Calculated properties

DFT-PBE gives SnGeSi4(010) (space group Imm2, No. 44) (4.0 Å film, hydrogen-capped) a VBM depth below vacuum of 4.81 eV.
DFT-PBEsol predicts that Pd(001) (space group Fm-3m, No. 225) (13.6 Å film) has an average DOS within approximately ±0.2 eV of the Fermi level of 2.160 states/eV per atom.
DFT-PBEsol predicts that a neutral Ge vacancy in trigonal SrGe2 (27-atom cell, Ge-rich) has an energy of formation of 1.26 eV.
revPBE+D3(BJ) gives a neutral Cd vacancy in Cd2MgO3 (space group P-3m1, No. 164) (24-atom cell, from the pure elements) (remark: doubtful: it includes the strain energy of another functional's geometry) an energy of formation of 5.04 eV.
HSE03 predicts that an atomically thin sheet of Sb2STe2 (space group R3m, No. 160) (2 layers) has a calculated minimum vertical band gap of 0.493 eV.
revPBE+D3(BJ) predicts that a neutral La vacancy in AgLa3GeS7 (space group P6_3, No. 173) (24-atom cell, from the pure elements) has an energy of formation of 8.91 eV.
WC gives the (001) surface of Cd (space group I4/mmm) (10.1 Å film) (remark: doubtful) an average DOS within approximately ±0.2 eV of the Fermi level of 0.489 states/eV per atom.
rSCAN gives an atomically thin sheet of monoclinic CrCl3 (2 layers) a CBM depth below vacuum of 4.93 eV.
DFT (r2SCAN) gives lacunar spinel GaV4S8(001) (space group F-43m, No. 216) (14.6 Å film) (remark: doubtful) a workfunction of 5.11 eV.
DFT-PBEsol gives ordered Si0.625Ge0.375 (space group P-43m, No. 215) a polycrystalline shear modulus in the Voigt-Reuss-Hill approximation of 58.28 GPa, an E_Hill of 142.1 GPa, a νH of 0.219, an empirical-model Hv of 8.801 GPa, a speed of sound (longitudinal, polycrystalline) of 6.754 km s⁻¹ and a speed of sound (shear waves, polycrystal) of 4.051 km s⁻¹.
DFT-PBE predicts that CoFe4(100) (space group C2/m, No. 12) (6.9 Å film) (remark: doubtful) has an average DOS within approximately ±0.2 eV of the Fermi level of 1.854 states/eV per atom.
DFT (LDA) predicts that an atomically thin sheet of ordered W0.5Mo0.5Se2 (space group Pmma, No. 51) (2 layers) (remark: doubtful) has an electron effective mass of 0.70 mₑ.